First-principles data

gaseous RuCl4, 10 Pa in a N2 background of 100 Pa by unimolecular rate theory on CCSD(T)//PBE0-D3(BJ) (remark: the same calculation in ωB97M-V missed its lab check on main-group rates; the fastest channel needs a change of spin, so may be far slower; a ground state's spin is unsure; the program warned about an electronic state) => log10 of an upper bound on the total one-step unimolecular decomposition rate in s⁻¹ at 100 °C -18.2, log10 of an upper bound on the total one-step unimolecular decomposition rate in s⁻¹ at 200 °C -11.5, log10 of an upper bound on the total one-step unimolecular decomposition rate in s⁻¹ at 300 °C -7.3, log10 of an upper bound on the total one-step unimolecular decomposition rate in s⁻¹ at 400 °C -4.4, temperature giving an upper bound of 0.01 s⁻¹ on the total first-order rate constant for one-step unimolecular decomposition 520 °C
gaseous Rh(CH2CHCHCH2)Cp, 10 Pa in a N2 background of 100 Pa by unimolecular rate theory on CCSD(T)//PBE0-D3(BJ) (remark: the same calculation in ωB97M-V missed its lab check on main-group rates; the fastest channel needs a change of spin, so may be far slower) => log10 of an upper bound on the total one-step unimolecular decomposition rate in s⁻¹ at 100 °C -28.8, log10 of an upper bound on the total one-step unimolecular decomposition rate in s⁻¹ at 200 °C -18.4, log10 of an upper bound on the total one-step unimolecular decomposition rate in s⁻¹ at 300 °C -11.7, log10 of an upper bound on the total one-step unimolecular decomposition rate in s⁻¹ at 400 °C -6.9, temperature giving an upper bound of 0.01 s⁻¹ on the total first-order rate constant for one-step unimolecular decomposition 550 °C
gaseous CH3NHCCH, 10 Pa in a N2 background of 100 Pa by unimolecular rate theory on ωB97M(2)//PBE0-D3(BJ) (remark: the same calculation in ωB97M-V missed its lab check on main-group rates; faster routes may be missing) => log10 of an upper bound on the total one-step unimolecular decomposition rate in s⁻¹ at 100 °C -22.5, log10 of an upper bound on the total one-step unimolecular decomposition rate in s⁻¹ at 200 °C -14.1, log10 of an upper bound on the total one-step unimolecular decomposition rate in s⁻¹ at 300 °C -8.7, log10 of an upper bound on the total one-step unimolecular decomposition rate in s⁻¹ at 400 °C -5.1, temperature giving an upper bound of 0.01 s⁻¹ on the total first-order rate constant for one-step unimolecular decomposition 530 °C
gaseous ZrCl3, 10 Pa in a N2 background of 100 Pa by unimolecular rate theory on PBE0-D3(BJ) (remark: the same calculation in ωB97M-V missed its lab check on main-group rates; a ground state's spin is unsure) => log10 of an upper bound on the total one-step unimolecular decomposition rate in s⁻¹ at 100 °C -55.9, log10 of an upper bound on the total one-step unimolecular decomposition rate in s⁻¹ at 200 °C -41.3, log10 of an upper bound on the total one-step unimolecular decomposition rate in s⁻¹ at 300 °C -31.9, log10 of an upper bound on the total one-step unimolecular decomposition rate in s⁻¹ at 400 °C -25.3